Computed values

Calculations on the (11-20) facet of PtSbSe in P3m1, no. 156 (11.7 Å film) with r2SCAN+SOC yield a density of states within about 0.2 eV of the Fermi level of 0.257 states/eV per atom.

With DFT (PBEsol), we obtain for Al4B4P2Sb5As in P1 (remark: doubtful: it relaxed to a cell whose proportions differ from the given one's by over 8%) a volume of 20.2 Å³/atom.

With DFT (PBEsol), we obtain for a substitutional hafnium impurity at the yttrium site (next to 12 Si) in Y2PtSi3 in P6/mmm, no. 191 (1 in 8) (remark: doubtful) a substitution energy of 1.33 eV.

Calculations on a two-dimensional crystal of Ca2MnBr6 with DFT-LDA yield a largest spin moment on one atom of 4.797 μB.

With HSE06 hybrid DFT, we obtain for the (1 1 0) facet of ZrAu2Al in Fm-3m, no. 225 (9.3 Å film) a work function of 4.54 eV.

Calculations on a neutral iridium vacancy (7-fold site) in Y3Ir7Ni2 in C2/m, no. 12 (36-atom cell, from the pure elements) with HSE06 hybrid DFT (remark: doubtful: it includes the strain energy of another functional's geometry) yield a formation energy of 2.04 eV.

Calculations on a neutral lanthanum vacancy (6-fold site) in La4N2O3 in C2/m, no. 12 (45-atom cell) with HSE06 hybrid DFT yield a computed gap between filled and empty levels of 1.319 eV, a net spin moment of the cell of 3 μB and a largest spin moment on one atom of 0.884 μB.

With DFT (PBEsol), we obtain for a substitutional cadmium impurity at the manganese site in CsMnTe2 in P-1, no. 2 (1 in 8) a substitution energy of 0.22 eV.